First-principles data

YSiS (space group P3m1) by GGA-PBEsol → net magnetization 0.00 μB/atom
orthorhombic Sn5SeS4 (space group Cmc2_1) by r²SCAN → theoretical density 5.03 g/cm3, formation energy with respect to competing phases 8 meV atom⁻¹, cohesive energy per atom 3.54 eV atom⁻¹
monoclinic Zn(IO3)2 (space group P2_1) by r2SCAN+rVV10 → E_form -0.68 eV atom⁻¹
Cd2AsBr (space group Pmc21) by r2SCAN+rVV10 → E_form -0.46 eV atom⁻¹
tetragonal SrMg2Pd2 (space group I4/mmm), (112)-oriented surface by r²SCAN → surface energy 0.84 J m-2
K2CuOsO6 (space group I4/mmm) by r2SCAN+U → V/N 12.7 Å³/atom
rhombohedral HgCdO2 (space group R-3m) by HSE06 → net magnetization 0.00 μB/atom
monoclinic Dy2MgTiO6 (space group Pm), (11-1)-oriented surface by r²SCAN → surface energy 1.04 J m-2